According to LDA, Si-substituted HfO₂ (monoclinic, P21/c) with a Si cation fraction of 6.25% (Hf₃₀Si₂O₆₄ SQS supercell, one configuration, matched to the polar phase's (111) plane at -2% biaxial strain, own lowest-energy orientation) (remark: not checked against measurements; the monoclinic phase is strongly distorted) has a relative energy with respect to the ferroelectric Pca2_1 film of -21.7 meV per formula unit.

According to r²SCAN+rVV10, Ba-doped m-ZrO₂ (P21/c), 3.12 cat% Ba, with 1.56% compensating O vacancies (Zr₃₁BaO₆₃ SQS supercell, one configuration, matched to the polar phase's (111) plane at +3% biaxial strain, own lowest-energy orientation) (remark: not checked against measurements) has a relative energy with respect to the ferroelectric Pca2_1 film of -39.6 meV per formula unit.

At the RPA@r²SCAN on r²SCAN+rVV10 geometries level, the P21/c phase of ZrO₂ (on a (001) polar-phase template at -2% epitaxial strain, each phase in its own minimum-energy orientation) (remark: not checked against measurements) shows a relative energy with respect to the ferroelectric Pca2_1 film of -27.8 meV per formula unit.

According to PBEsol, non-polar orthorhombic (Pbcn) HfO2 with uncompensated vacancies on 3.12% of the O sites (clamped to the polar phase's (001) plane at 0% biaxial strain, in its own lowest orientation, Hf32O62 cell) (remark: not checked against measurements) has a relative energy with respect to the ferroelectric Pca2_1 film of 105.3 meV per formula unit.

According to r2SCAN, non-polar orthorhombic HfO₂ (space group Pbcn) (on a (111) polar-phase template at +2% epitaxial strain, each phase in its own minimum-energy orientation) (remark: not checked against measurements) has a relative energy with respect to the ferroelectric Pca2_1 film of 19.8 meV per formula unit.

At the PBEsol level, antipolar orthorhombic (Pbca) HfO2 with Ti on 6.25% of the cation sites (clamped to the polar phase's (001) plane at -3% biaxial strain, in its own lowest orientation, one quasi-random Hf30Ti2O64 cell) (remark: not checked against measurements) shows a relative energy with respect to the ferroelectric Pca2_1 film of -86.8 meV per formula unit.

At the HSE06 on r²SCAN+rVV10 geometries level, antipolar orthorhombic (Pbca) HfO₂ doped with 3.12 cat.% Ba, charge-compensated by oxygen vacancies on 1.56% of the O sites (Hf₃₁BaO₆₃ SQS supercell, one configuration, matched to the polar phase's (111) plane at -1% biaxial strain, own lowest-energy orientation) (remark: not checked against measurements) shows a relative energy with respect to the ferroelectric Pca2_1 film of -22.6 meV per formula unit.

At the r²SCAN+rVV10 level, tetragonal (P42/nmc) Hf0.5Zr0.5O2 with Y on 6.25% of the cation sites and compensating vacancies on 1.56% of the O sites (clamped to the polar phase's (001) plane at +1% biaxial strain, in its own lowest orientation, one quasi-random Hf15Zr15Y2O63 cell) (remark: this method missed its lab check; the tetragonal cell is distorted, and is tetragonal only on average) shows a relative energy with respect to the ferroelectric Pca2_1 film of 31.3 meV per formula unit.

According to LDA, antipolar orthorhombic (Pbca) Hf₀.₅Zr₀.₅O₂ doped with 3.12 cat.% Ca, charge-compensated by oxygen vacancies on 1.56% of the O sites (Zr₁₆Hf₁₅CaO₆₃ SQS supercell, one configuration, matched to the polar phase's (111) plane at -1% biaxial strain, own lowest-energy orientation) (remark: not checked against measurements) has a relative energy with respect to the ferroelectric Pca2_1 film of -16.5 meV per formula unit.

At the r2SCAN level, antipolar orthorhombic (Pbca) ZrO2 with Ti on 6.25% of the cation sites (clamped to the polar phase's (001) plane at +1% biaxial strain, in its own lowest orientation, one quasi-random Zr30Ti2O64 cell) (remark: not checked against measurements) shows a relative energy with respect to the ferroelectric Pca2_1 film of 0.1 meV per formula unit.

According to r²SCAN+rVV10, monoclinic (P21/c) HfO2 with Sr on 3.12% of the cation sites and compensating vacancies on 1.56% of the O sites (clamped to the polar phase's (111) plane at -1% biaxial strain, in its own lowest orientation, one quasi-random Hf31SrO63 cell) (remark: not checked against measurements; the monoclinic phase is strongly distorted) has a relative energy with respect to the ferroelectric Pca2_1 film of 40.3 meV per formula unit.

According to LDA, Mg-doped polar orthorhombic HfO₂ (Pca2₁) with Mg on 3.12% of cation sites and charge-compensating vacancies on 1.56% of O sites (Hf₃₁MgO₆₃ SQS supercell, one configuration, matched to the polar phase's (001) plane at -1% biaxial strain, own lowest-energy orientation) (remark: not checked against measurements) has a relative energy with respect to the ferroelectric Pca2_1 film of 0.0 meV per formula unit.

At the r2SCAN level, Sc-doped m-Hf₀.₅Zr₀.₅O₂ (P21/c), 6.25 cat% Sc, with 1.56% compensating O vacancies (Hf₁₅Zr₁₅Sc₂O₆₃ SQS supercell, one configuration, matched to the polar phase's (111) plane at -2% biaxial strain, own lowest-energy orientation) (remark: not checked against measurements; the monoclinic phase is strongly distorted) shows a relative energy with respect to the ferroelectric Pca2_1 film of -8.8 meV per formula unit.

According to PBEsol, antipolar orthorhombic (Pbca) Hf0.5Zr0.5O2 with La on 6.25% of the cation sites and compensating vacancies on 1.56% of the O sites (clamped to the polar phase's (111) plane at -3% biaxial strain, in its own lowest orientation, one quasi-random Hf15Zr15La2O63 cell) (remark: not checked against measurements) has a relative energy with respect to the ferroelectric Pca2_1 film of 0.8 meV per formula unit.

According to HSE06 on r²SCAN+rVV10 geometries, polar orthorhombic Hf₀.₅Zr₀.₅O₂ with Ge substituting for 6.25% of the cations (Hf₁₅Zr₁₅Ge₂O₆₄ SQS supercell, one configuration, matched to the polar phase's (001) plane at 0% biaxial strain, own lowest-energy orientation) (remark: not checked against measurements) has a relative energy with respect to the ferroelectric Pca2_1 film of 0.0 meV per formula unit.

At the r²SCAN+rVV10 level, the noncentrosymmetric orthorhombic Pca2₁ polymorph of Hf₀.₅Zr₀.₅O₂ (Hf₁₆Zr₁₆O₆₄ SQS supercell, one configuration, matched to the polar phase's (111) plane at 0% biaxial strain, own lowest-energy orientation) (remark: not checked against measurements) shows a relative energy with respect to the ferroelectric Pca2_1 film of 0.0 meV per formula unit.

At the PBEsol level, Ti-substituted Pbca Hf₀.₅Zr₀.₅O₂ (antipolar orthorhombic), Ti/(all cations) = 6.25% (Hf₁₅Zr₁₅Ti₂O₆₄ SQS supercell, one configuration, matched to the polar phase's (111) plane at +1% biaxial strain, own lowest-energy orientation) (remark: not checked against measurements) shows a relative energy with respect to the ferroelectric Pca2_1 film of -3.9 meV per formula unit.

According to r2SCAN, non-polar orthorhombic (Pbcn) HfO2 with Ce on 6.25% of the cation sites (clamped to the polar phase's (111) plane at +1% biaxial strain, in its own lowest orientation, one quasi-random Hf30Ce2O64 cell) (remark: not checked against measurements) has a relative energy with respect to the ferroelectric Pca2_1 film of 34.9 meV per formula unit.

According to r²SCAN+rVV10, polar orthorhombic ZrO₂ with Ge substituting for 6.25% of the cations (Zr₃₀Ge₂O₆₄ SQS supercell, one configuration, matched to the polar phase's (111) plane at +1% biaxial strain, own lowest-energy orientation) (remark: not checked against measurements) has a relative energy with respect to the ferroelectric Pca2_1 film of 0.0 meV per formula unit.

At the HSE06 on r²SCAN+rVV10 geometries level, polar orthorhombic (Pca21) ZrO2 with Ca on 3.12% of the cation sites and compensating vacancies on 1.56% of the O sites (clamped to the polar phase's (111) plane at 0% biaxial strain, in its own lowest orientation, one quasi-random Zr31CaO63 cell) (remark: not checked against measurements) shows a relative energy with respect to the ferroelectric Pca2_1 film of 0.0 meV per formula unit.

According to HSE06 on r²SCAN+rVV10 geometries, antipolar o-HfO₂ (Pbca) with uncompensated V_O on 1.56% of O sites (Hf₃₂O₆₃ supercell in its lowest-energy orientation, clamped to the +2% biaxially strained (001) plane of the polar phase) (remark: not checked against measurements) has a relative energy with respect to the ferroelectric Pca2_1 film of -14.3 meV per formula unit.

At the LDA level, charge-compensated Al-doped tetragonal Hf₀.₅Zr₀.₅O₂ (P42/nmc) with Al on 6.25% of cation sites and vacancies on 1.56% of O sites (Hf₁₅Zr₁₅Al₂O₆₃ SQS supercell, one configuration, matched to the polar phase's (001) plane at -3% biaxial strain, own lowest-energy orientation) (remark: the same calculation in r2SCAN+rVV10 missed its lab check; the tetragonal cell is distorted, and is tetragonal only on average) shows a relative energy with respect to the ferroelectric Pca2_1 film of -28.3 meV per formula unit.

According to r2SCAN, charge-compensated Sr-doped tetragonal ZrO₂ (P42/nmc) with Sr on 3.12% of cation sites and vacancies on 1.56% of O sites (Zr₃₁SrO₆₃ SQS supercell, one configuration, matched to the polar phase's (111) plane at -3% biaxial strain, own lowest-energy orientation) (remark: the same calculation in r2SCAN+rVV10 missed its lab check; the tetragonal cell is distorted, and is tetragonal only on average) has a relative energy with respect to the ferroelectric Pca2_1 film of -46.2 meV per formula unit.

At the r²SCAN+rVV10 level, antipolar orthorhombic (Pbca) ZrO₂ doped with 6.25 cat.% Sc, charge-compensated by oxygen vacancies on 1.56% of the O sites (Zr₃₀Sc₂O₆₃ SQS supercell, one configuration, matched to the polar phase's (001) plane at +2% biaxial strain, own lowest-energy orientation) (remark: not checked against measurements) shows a relative energy with respect to the ferroelectric Pca2_1 film of -19.4 meV per formula unit.

At the r2SCAN level, antipolar orthorhombic (Pbca) Hf₀.₅Zr₀.₅O₂ doped with 3.12 cat.% Mg, charge-compensated by oxygen vacancies on 1.56% of the O sites (Zr₁₆Hf₁₅MgO₆₃ SQS supercell, one configuration, matched to the polar phase's (001) plane at -2% biaxial strain, own lowest-energy orientation) (remark: not checked against measurements) shows a relative energy with respect to the ferroelectric Pca2_1 film of -40.1 meV per formula unit.

At the r²SCAN+rVV10 level, Gd-doped m-ZrO₂ (P21/c), 6.25 cat% Gd, with 1.56% compensating O vacancies (Zr₃₀Gd₂O₆₃ SQS supercell, one configuration, matched to the polar phase's (001) plane at -3% biaxial strain, own lowest-energy orientation) (remark: not checked against measurements; the monoclinic phase is strongly distorted) shows a relative energy with respect to the ferroelectric Pca2_1 film of -6.5 meV per formula unit.

According to r2SCAN, Al-doped polar orthorhombic HfO₂ (Pca2₁) with Al on 6.25% of cation sites and charge-compensating vacancies on 1.56% of O sites (Hf₃₀Al₂O₆₃ SQS supercell, one configuration, matched to the polar phase's (111) plane at -1% biaxial strain, own lowest-energy orientation) (remark: not checked against measurements) has a relative energy with respect to the ferroelectric Pca2_1 film of 0.0 meV per formula unit.

At the r2SCAN level, Mg-doped polar orthorhombic ZrO₂ (Pca2₁) with Mg on 3.12% of cation sites and charge-compensating vacancies on 1.56% of O sites (Zr₃₁MgO₆₃ SQS supercell, one configuration, matched to the polar phase's (111) plane at +3% biaxial strain, own lowest-energy orientation) (remark: not checked against measurements; the polar phase is strongly distorted; the best-oriented polar phase is strongly distorted) shows a relative energy with respect to the ferroelectric Pca2_1 film of 0.0 meV per formula unit.

At the HSE06 on r²SCAN+rVV10 geometries level, Si-substituted Pbca ZrO₂ (antipolar orthorhombic), Si/(all cations) = 6.25% (Zr₃₀Si₂O₆₄ SQS supercell, one configuration, matched to the polar phase's (001) plane at -1% biaxial strain, own lowest-energy orientation) (remark: not checked against measurements) shows a relative energy with respect to the ferroelectric Pca2_1 film of 32.4 meV per formula unit.

At the PBEsol level, Gd-doped polar orthorhombic Hf₀.₅Zr₀.₅O₂ (Pca2₁) with Gd on 6.25% of cation sites and charge-compensating vacancies on 1.56% of O sites (Hf₁₅Zr₁₅Gd₂O₆₃ SQS supercell, one configuration, matched to the polar phase's (111) plane at +1% biaxial strain, own lowest-energy orientation) (remark: not checked against measurements) shows a relative energy with respect to the ferroelectric Pca2_1 film of 0.0 meV per formula unit.

At the r²SCAN+rVV10 level, Ca-doped m-HfO₂ (P21/c), 3.12 cat% Ca, with 1.56% compensating O vacancies (Hf₃₁CaO₆₃ SQS supercell, one configuration, matched to the polar phase's (111) plane at 0% biaxial strain, own lowest-energy orientation) (remark: not checked against measurements; the monoclinic phase is strongly distorted) shows a relative energy with respect to the ferroelectric Pca2_1 film of 48.2 meV per formula unit.

At the PBEsol level, tetragonal (P42/nmc) ZrO₂ doped with 6.25 at.% Ce (cation basis) (Zr₃₀Ce₂O₆₄ SQS supercell, one configuration, matched to the polar phase's (111) plane at -3% biaxial strain, own lowest-energy orientation) (remark: the same calculation in r2SCAN+rVV10 missed its lab check; the tetragonal cell is distorted, and is tetragonal only on average) shows a relative energy with respect to the ferroelectric Pca2_1 film of -43.1 meV per formula unit.